Computed values

crystal & symmetry & case & functional & remark & ∫(ρ↑ − ρ↓) dV over the atom's Voronoi cell [electrons] \\
\hline
hafnium oxide (HfO$_2$) & No. 29 & H-C pair (H$_{i}$–C$_{O}$), charge 0, spin 1/2, on the O site with 3 Hf at a mean 2.10 Å, about C1 symmetry, nucleus: Hf with 6 O at 2.05 to 2.27 Å and 1 C at 2.27 Å, 2.27 Å from the atom with the most spin & r2SCAN on HSE06 geometries & this charge is never the stable one; the electron may be partly the host's own & 0.035 \\
4H-CSi & - & Sc-Mg pair (Sc$_{Si}$–Mg$_{Si}$), 4H polytype, charge 0, spin 3/2, on the hexagonal site of Si and the quasi-cubic site of Si, about Cs symmetry, nucleus: Si with 4 C at 1.82 to 1.88 Å, 3.95 Å from the atom with the most spin, mean of 2 alike & DD-PBE0 on HSE06 geometries & the ground state is unsure & 0.007 \\